Computed values

Calculations on orthorhombic indium orthophosphate (Pnma) with rSCAN yield a calculated direct band gap of 3.806 eV.